DFT results

| formula | symmetry | system | method | remark | result | experiment |
|---|---|---|---|---|---|---|
| LiFeP | P4/nmm | - | vdW-DF2 | - | lowest optical phonon frequency at Γ (imaginary shown as negative) 206.1 cm^-1 | - |
| delafossite YCuO₂ | R-3m, no. 166 | +1% [0001] uniaxial strain, lateral dimensions fixed | DFT-PBE | - | lowest optical phonon frequency at Γ (imaginary shown as negative) 120.9 cm^-1 | - |
| Cu₂GaScO₄ | P-3m1, no. 164 | - | MACE-MPA-0 (machine-learned potential) | - | lowest optical phonon frequency at Γ (imaginary shown as negative) 51.16 cm^-1 | - |
| fluorite-type SnO₂ | - | with the lattice vectors of ZrO₂ | vdW-DF-cx | - | lowest optical phonon frequency at Γ (imaginary shown as negative) 353.3 cm^-1 | - |
| MnFe₂ | P-3m1, no. 164 | -3% (0001) biaxial strain | DFT-PBE | - | lowest optical phonon frequency at Γ (imaginary shown as negative) 126.8 cm^-1 | - |
| TiSn2S3Se3 | P3m1 | - | PET-OMat-S+D3(BJ) (machine-learned potential) | - | lowest optical phonon frequency at Γ (imaginary shown as negative) 22.31 cm^-1 | - |
| HfTe₃ | - | freestanding sheet | WC | doubtful: the k-mesh, or the interpolation on it, may be too coarse | lowest optical phonon frequency at Γ (imaginary shown as negative) -82.12 cm^-1 | - |
| CdHgS₂ | P3m1, no. 156 | +1.5% biaxial strain parallel to (0001), zero out-of-plane strain | DFT-PBEsol | - | lowest optical phonon frequency at Γ (imaginary shown as negative) 33.84 cm^-1 | - |
| C₃Si₇ | Imm2, no. 44 | - | GFN1-xTB (tight binding) | doubtful: it relaxed to a cell whose proportions differ from the given one's by over 8% | lowest optical phonon frequency at Γ (imaginary shown as negative) 126.5 cm^-1 | - |
| NiAs-type AuSn | - | +1% [11-20] uniaxial strain | DFT-PBEsol | - | lowest optical phonon frequency at Γ (imaginary shown as negative) 53.18 cm^-1 | - |
| TaRhCo₂ | P4/mmm, no. 123 | - | PET-OMat-S (machine-learned potential) | - | lowest optical phonon frequency at Γ (imaginary shown as negative) 134.5 cm^-1 | - |
| Hg₇S₅Se₂ | R3m, no. 160 | - | Stillinger-Weber (force field) | - | lowest optical phonon frequency at Γ (imaginary shown as negative) 21.53 cm^-1 | - |
| IrSi | P2₁3, no. 198 | - | DFT-r2SCAN | - | lowest optical phonon frequency at Γ (imaginary shown as negative) 117.9 cm^-1 | - |
| MgZnO₂ | R3m, no. 160 | +1% (0001) biaxial strain | rigid-ion Morse (force field) | - | lowest optical phonon frequency at Γ (imaginary shown as negative) 117.3 cm^-1 | - |
| Cr₅PtNi₄ | P4/mmm, no. 123 | - | SevenNet-0 (machine-learned potential) | - | lowest optical phonon frequency at Γ (imaginary shown as negative) 53.75 cm^-1 | - |
| Ba2AsTaS6 | R-3 | - | PET-OMat-S (machine-learned potential) | - | lowest optical phonon frequency at Γ (imaginary shown as negative) -160.8 cm^-1 | - |
| SnNbH₄ | R-3m, no. 166 | - | PET-OMat-S (machine-learned potential) | - | lowest optical phonon frequency at Γ (imaginary shown as negative) -64.75 cm^-1 | - |
| cubic WO₃ | - | -3% [001] uniaxial strain | vdW-DF-cx | - | lowest optical phonon frequency at Γ (imaginary shown as negative) -311.5 cm^-1 | - |
| BaAl2ZrO6 | Imm2 | - | rigid-ion Morse (force field) | - | lowest optical phonon frequency at Γ (imaginary shown as negative) -178.7 cm^-1 | - |
| BeF2 | Fm-3m | - | DFT-PBEsol | - | lowest optical phonon frequency at Γ (imaginary shown as negative) -315.1 cm^-1; direction-averaged optical dielectric constant 2.555; directionally averaged long-wavelength refractive index 1.599; optical anisotropy Δn (ne − no) 0.000 | BeF2 (amorphous): refractive index 1.275 (at 589 nm) |
| rock-salt ZrC | Fm-3m, no. 225 | +4.5% [001] uniaxial strain | PET-MAD-S 1.6 (machine-learned potential) | - | lowest optical phonon frequency at Γ (imaginary shown as negative) 267.3 cm^-1 | - |
| Pt₆InAs | P4/mmm, no. 123 | - | PET-MAD-S 1.6 (machine-learned potential) | - | lowest optical phonon frequency at Γ (imaginary shown as negative) -123.8 cm^-1 | - |
| Nb₃SnS₈ | R3m, no. 160 | - | GFN1-xTB (tight binding) | doubtful: it relaxed to a cell whose proportions differ from the given one's by over 8% | lowest optical phonon frequency at Γ (imaginary shown as negative) 77.22 cm^-1 | - |
| In₃GaAs₂P₂ | P-4m2, no. 115 | - | DFT-PBE | - | lowest optical phonon frequency at Γ (imaginary shown as negative) 47.84 cm^-1 | - |
| Mg₂HgSe₂S | Cmc2₁, no. 36 | - | PET-OMAD-S (machine-learned potential) | - | lowest optical phonon frequency at Γ (imaginary shown as negative) 25.82 cm^-1 | - |
| AgLiCl₂ | R-3m, no. 166 | -0.5% [0001] uniaxial strain | PBE+D3 | - | lowest optical phonon frequency at Γ (imaginary shown as negative) 74.83 cm^-1 | - |
| tetrataenite (NiFe) | - | -1% (001) biaxial strain | EAM (force field) | - | lowest optical phonon frequency at Γ (imaginary shown as negative) 365.9 cm^-1 | - |
| ZnSn₃O₄ | I4mm, no. 107 | - | optB88-vdW | - | lowest optical phonon frequency at Γ (imaginary shown as negative) 88.60 cm^-1 | - |
| SrCu₂O₃ | Cmmm, no. 65 | at 1.5 gigapascals | PET-OMat-S (machine-learned potential) | - | lowest optical phonon frequency at Γ (imaginary shown as negative) 96.60 cm^-1 | - |
| Ag3AuI4 | P3m1 | - | PET-OMAD-S+D3(BJ) (machine-learned potential) | - | lowest optical phonon frequency at Γ (imaginary shown as negative) 18.33 cm^-1 | - |
| PbZnSe₂ | R-3m, no. 166 | -2.4% (0001) biaxial strain | revPBE+D3(BJ) | doubtful: the pseudopotential, basis or grid may have caused an error | lowest optical phonon frequency at Γ (imaginary shown as negative) -87.38 cm^-1 | - |
| MoO3 | Pm-3m | - | DFT-PBE | - | lowest optical phonon frequency at Γ (imaginary shown as negative) -388.3 cm^-1 | - |